Simulation summary

[DFT (r2SCAN)] Ti5Zn4Al (P4/mmm), (110) surface, 7.9 Å film (remark: doubtful): magnetization M = 0.55 μB per atom
[DFT (r2SCAN)] SnGa8Fr6 (Cm, #8), far pair: unit cell dimension a = 9.204 Å, unit-cell edge length b = 16.81 Å, lattice parameter c = 14.41 Å, d_min(Sn–Sn) = 4.821 Å
[rVV10] Mo2SSe2Te (Cm, #8), 2D form, 4 layers: calculated lowest direct bandgap = 0.632 eV
[DFT-PBEsol] AuAg3Ca2Ge2S4Se4 (P2, #3) (remark: doubtful: it relaxed to a cell whose proportions differ from the given one's by over 8%): m_h* (harmonic average over directions) = 0.482 m0, ΔH_mix relative to CaAu2GeS2Se2 (C2) and CaAg2GeS2Se2 (C2) = 5.052 meV per atom
[DFT (r2SCAN)] Ni3Mn2Ge (R-3m, #166): D(E) averaged from about 0.4 eV below to about 0.4 eV above E_F = 0.517 states/eV per atom, spin polarisation in the vicinity of the Fermi level = -17.95 %, largest single-site spin moment (m_max) = 4.027 Bohr magnetons
[r2SCAN+rVV10] chromous bromide (P4_2/mnm, #136): ΔE_f = -1.18 eV per atom [experimental value: CrBr2 (monoclinic, C2/m): formation enthalpy -302.1 kJ/mol (298 K)]
[DFT-PBEsol] SnNi5As2 (Immm, #71), (001) surface plane, 16.7 Å film: surface formation energy = 1.30 J m⁻²
[DFT (r2SCAN)] Al4TaSc (F-43m, #216), La_{Sc} center, 1 in 4: D(E) averaged from about 0.4 eV below to about 0.4 eV above E_F = 0.311 states/eV per atom
[DFT-PBEsol] GaCr4 (I4/m, #87): D(E) averaged from about 0.2 eV below to about 0.2 eV above E_F = 0.701 states/eV per atom, G_Hill = 124.7 GPa, Hill-averaged Young's modulus = 319.5 GPa, elastic modulus C11 = 406.5 GPa, elastic modulus C12 = 149.1 GPa, elastic modulus C13 = 167.3 GPa
[HISS] CuBa2O3 (Immm, #71), Be_{Cu} center, 1 in 5 (remark: doubtful: a missing or small moment may come from starting with too little spin, or none): D(E) averaged from about 0.4 eV below to about 0.4 eV above E_F = 0.001 states/eV per atom
[GFN1-xTB (tight binding)] Pb5STe2Se2 (Imm2, #44) (remark: doubtful: the cell and its end members may not have kept one structure): ΔH_mix relative to Pb5SSe4 (Immm) and Pb5STe4 (Immm) = 18.15 meV per atom
[DFT-PBEsol] AuYO2 (R-3m, #166), (11-20) surface plane, 12.4 Å film: valence band maximum below the vacuum level = 4.35 eV
[r2SCAN+rVV10+SOC] NaGeP (R3m, #160), Ca_{Na} center, 1 in 16: calculated largest gap near E_F = 0.774 eV, calculated occupied-unoccupied gap = 0.000 eV
[r2SCAN+D3(BJ)-ATM] Nb4Ta (I4/m, #87), (001) surface plane, 9.8 Å film: surface formation energy = 2.76 J m⁻²
[DFT (LDA)] AlBa2 (P-62m, #189), (10-10) surface plane, 15.2 Å film: work function φ = 0.89 eV
[SCAN+rVV10] Ni4PtSc5 (P4/mmm, #123), neutral Vac_{Sc} center (site 3 of 3), 40-atom cell: D(E) averaged from about 0.4 eV below to about 0.4 eV above E_F = 0.625 states/eV per atom
[PET-MAD-S 1.6 (machine-learned potential)] Ta4CaNa3N8 (R-3m, #166): elastic modulus C44 = 79.96 GPa, maximum zone-centre phonon frequency ω_max of the modelled cell = 685.9 cm⁻¹, ΔH_mix relative to CaTaN2 (R-3m) and NaTaN2 (R-3m) = -10.93 meV per atom, ν (Hill average) = 0.214, polycrystalline longitudinal sound velocity = 6.223 km/s, transverse acoustic velocity v_T in polycrystalline form = 3.752 km/s
[DFT (r2SCAN)] Ga2Se2Te (I41md), Sn substituting for Ga, 1 in 16: unit cell dimension a = 7.378 Å, lattice parameter c = 10.87 Å, average distance from the dopant site to its 4 nearest neighbors = 2.789 Å, volume change per atom = 1.328 %
[DFT-PBEsol] Al2Fe8Si (C2/m, #12), (100) surface plane, 15.0 Å film: mean nearest-neighbor separation = 2.384 Å, z_max − z_min of the slab's atomic positions = 14.75 Å, minimum interatomic distance = 2.355 Å
[r2SCAN+D3(BJ)] Pt2ZrS6 (C2/m, #12): ΔE_f = -0.92 eV per atom
[PET-MAD-S 1.6+D3(BJ) (machine-learned potential)] KClF6 (R-3) (remark: without LO-TO splitting): ω_max(Γ) = 570 cm⁻¹
[DFT-PBEsol] SmB2C2 (P4/mbm): ΔE_f = -0.45 eV per atom
[HLE17] bismuth iron oxide (R-3, #148), Sb_{Bi} center, 1 in 8: calculated largest gap near E_F = 1.192 eV, calculated occupied-unoccupied gap = 1.192 eV
[DFT (r2SCAN)] Ag2GeSTe2 (Cmc2_1, #36): volume = 28.0 Å³ per atom